DFT results

crystal	space group	functional	theoretical bandgap energy [eV]
CoP2O6	C2/c	DFT-HSE06	4.89
Cs2CaCrBr6	C2/m	DFT-HSE06	2.89